DFT results

- MnFePtNi in Pmmm, -1.6% biaxial strain in the (001) plane: DFT (PBEsol) near-Fermi-level density of states (DOS, window half-width ≈ 0.4 eV) 0.915 states/eV per atom, highest spin moment of any atom 3.033 Bohr magnetons, strain energy per atom 5.721 meV/atom, mean in-plane normal stress in the tension-positive convention -4.840 GPa
- SnMnSr2O6 in I4/m: DFT (PBEsol) magnetization M 0.30 μ_B/atom
- LaAl6 in Pm-3m: MACE-MPA-0 (machine-learned potential) volume per atom 31.4 Å3/atom
- In4Ag3Sb in Pm: DFT (r2SCAN) near-Fermi-level density of states (DOS, window half-width ≈ 0.2 eV) 0.335 states/eV per atom